Calculated properties

At the LAK on r²SCAN geometries level, an O atom (bonded to 3 In and 1 Zn; 2.73 Å from the defect) at an O vacancy holding one H (charge +1; as H on metal; the missing O was bonded to 4 In; nearest metals In at 2.0 Å, In at 2.3 Å, In at 2.5 Å, In at 2.7 Å and In at 3.6 Å) in a-In–Ga–Zn–O with cation ratio In:Ga:Zn = 2:1:1 (remark: such values missed their lab check; a learned potential made the glass) shows a quadrupole coupling C_Q of ¹⁷O of 2.80 MHz.
According to LAK on r²SCAN geometries, an O atom (bonded to 2 In and 2 Ga; 2.80 Å from the defect) at interstitial H (charge +1; as a hydroxyl; nearest metals Zn at 2.4 Å, In at 2.6 Å, In at 2.7 Å, In at 2.8 Å and In at 2.8 Å) in amorphous InGaZnO4 cooled from the melt at 3 K/ps (remark: such values missed their lab check; a learned potential made the glass) has a quadrupole coupling C_Q of ¹⁷O of -1.44 MHz.
At the LAK on r²SCAN geometries level, an O atom (bonded to 3 In and 1 Zn; 2.72 Å from the defect) at interstitial H (charge -1; as H on metal; nearest metals Zn at 1.7 Å, Zn at 1.8 Å, In at 2.2 Å, Zn at 3.3 Å and Zn at 3.3 Å) in amorphous In-Zn oxide (In:Zn = 1:1) (remark: such values missed their lab check; a learned potential made the glass; usually not the lowest form at this charge; includes a lasting rearrangement of the glass; the sign means little, as η is near 1) shows a quadrupole coupling C_Q of ¹⁷O of -2.14 MHz.
According to r²SCAN, an O atom (bonded to 2 Ga and 2 Zn; 3.00 Å from the defect) at an O vacancy (charge 0; the missing O was bonded to 1 In, 2 Ga and 1 Zn; nearest metals Ga at 1.6 Å, Ga at 1.7 Å, Zn at 1.8 Å, In at 2.8 Å and Ga at 3.2 Å) in a-In–Ga–Zn–O with cation ratio In:Ga:Zn = 1:3:6 (remark: such values missed their lab check; a learned potential made the glass) has a quadrupole coupling C_Q of ¹⁷O of 2.74 MHz and a field-gradient asymmetry η of 0.83.
At the HSE06 on r²SCAN geometries level, an O atom (bonded to 3 Ga; 3.19 Å from the defect) at an O vacancy (charge 0; the missing O was bonded to 3 Ga; nearest metals Ga at 1.7 Å, Ga at 1.9 Å, Ga at 3.1 Å, Ga at 3.2 Å and Ga at 3.7 Å) in amorphous Ga2O3 (remark: such values missed their lab check; a learned potential made the glass; includes a lasting rearrangement of the glass) shows a quadrupole coupling C_Q of ¹⁷O of 4.88 MHz.
According to LAK on r²SCAN geometries, an O atom (bonded to 1 In, 1 Ga and 1 Zn at 1.86 to 2.06 Å) in amorphous In-Ga-Zn oxide (In:Ga:Zn = 1:1:4) (defect-free, quenched sample 1) (remark: such values missed their lab check; a learned potential made the glass) has a quadrupole coupling C_Q of ¹⁷O of 5.00 MHz.
At the LAK on r²SCAN geometries level, an O atom (bonded to 1 In and 3 Zn; 2.49 Å from the defect) at interstitial H (charge -1; as H on metal; nearest metals Zn at 1.7 Å, In at 1.9 Å, Zn at 2.3 Å, In at 2.7 Å and In at 3.3 Å) in a-In–Ga–Zn–O with cation ratio In:Ga:Zn = 3:1:1 (remark: such values missed their lab check; a learned potential made the glass; usually not the lowest form at this charge; includes a lasting rearrangement of the glass) shows a quadrupole coupling C_Q of ¹⁷O of -1.60 MHz.
At the LAK on r²SCAN geometries level, an O atom (bonded to 3 Ga; 2.70 Å from the defect) at interstitial H (charge +1; as a hydroxyl; nearest metals Ga at 2.5 Å, Zn at 2.7 Å, In at 2.8 Å, Ga at 3.4 Å and Ga at 3.4 Å) in a-In–Ga–Zn–O with cation ratio In:Ga:Zn = 1:3:2 (remark: such values missed their lab check; a learned potential made the glass) shows a quadrupole coupling C_Q of ¹⁷O of 5.77 MHz.
At the LAK on r²SCAN geometries level, an O atom (bonded to 3 In; 3.43 Å from the defect) at an O vacancy (charge +2; the missing O was bonded to 3 In and 1 Zn; nearest metals In at 2.4 Å, In at 2.5 Å, In at 2.6 Å, Zn at 2.8 Å and In at 3.5 Å) in amorphous In-Ga-Zn oxide (In:Ga:Zn = 3:1:2) (remark: such values missed their lab check; a learned potential made the glass) shows a quadrupole coupling C_Q of ¹⁷O of 5.47 MHz.
According to r²SCAN, an O atom (bonded to 1 Ga and 3 Zn; 3.39 Å from the defect) at an O vacancy (charge +2; the missing O was bonded to 1 Ga and 2 Zn; nearest metals Zn at 2.4 Å, Zn at 2.5 Å, Ga at 2.7 Å, In at 2.9 Å and Ga at 3.4 Å) in amorphous In-Ga-Zn oxide (In:Ga:Zn = 5:1:3) (remark: such values missed their lab check; a learned potential made the glass; the sign means little, as η is near 1) has a quadrupole coupling C_Q of ¹⁷O of -1.82 MHz and a field-gradient asymmetry η of 0.99.